Computed values

With HISS, we obtain for Si_C near the 4H-SiC(11$\bar{2}$0)/SiO$_{2}$ interface (4H-SiC region, 2.0 Å from interface no. 1, 4 Si in the site's first coordination shell) (remark: one site in one model; shallow levels aren't counted; includes a wider rearrangement of the stack) a lowest-formation-energy charge state with the Fermi level at the valence band edge of 4H-SiC of 2 e and a stable charge q for a Fermi energy at the 4H-SiC conduction-band edge of -1 e.